compound  symmetry  case  method  remark  result
double perovskite MgLa2IrO6  -  (010) face, 11.2 Å thick film  DFT-r2SCAN  -  electron affinity 4.26 eV
Nb2Se3 (niobium selenide)  P3m1, No. 156  two-dimensional crystal, 2 monolayers  rMS-RPBEl  doubtful  WF 5.04 eV
InGa4Bi  -  (11-20) film, about 7 Å thick, with Ge for the outermost Ga  DFT-r2SCAN  -  density of states within about 0.2 eV of the Fermi energy 0.451 states/eV per atom
VCo6Ge  P4/mmm  neutral Co-on-V antisite, 32-atom cell, from the pure elements  PET-OMat-S (machine-learned potential)  -  ΔEf 0.79 eV
Pt-Au compound PtAu3  P-6m2, No. 187  -  PET-MAD-S 1.6 (machine-learned potential)  -  E_f 0.04 eV per atom
hafnium germanate  I41/amd, No. 141  (100) face, 10.0 Å thick film  optB86b-vdW  -  calculated electronic band gap 3.37 eV
Mn-Pt compound MnPt7  I4/mmm, No. 139  Co-on-Mn substitution, 1/4 substitution  DFT-PBEsol  -  density of states within about 0.4 eV of the Fermi energy 1.168 states/eV per atom; spin polarisation of the electronic states near the Fermi level 11.07 %; net spin magnetisation per cell 1.313 Bohr magnetons; largest local magnetic moment (spin contribution) 3.931 Bohr magnetons
Sr-Ga compound SrGa5  P6/mmm, No. 191  (10-10) face, 11.8 Å thick film  DFT-r2SCAN  -  γ_surf 0.72 J m⁻²
Ca-Au-In-Al compound Ca2Au4InAl3  P-4m2, No. 115  neutral missing Al atom (5-fold site), 30 atoms/cell  DFT-r2SCAN  -  density of states within about 0.4 eV of the Fermi energy 0.409 states/eV per atom
Cd2HgZn3S6 (cadmium mercury zinc sulfide)  P3m1, No. 156  Cu-on-Zn substitution (site 1 of 3), 1/12 substitution  DD-RSH-CAM  -  calculated electronic gap between occupied and empty levels 0.000 eV
In5Al3As8 (indium aluminum arsenide)  Cm, No. 8  neutral missing As atom (site 7 of 8), vs. pure elements, 32 atoms/cell  DFT (LDA)  doubtful: it includes the strain energy of another functional's geometry  ΔEf 2.70 eV
AlB2N2P  I-4m2, No. 119  (100) face, 8.9 Å thick film  HISS  doubtful: it includes the strain energy of another functional's geometry  γ_surf 1.52 J m⁻²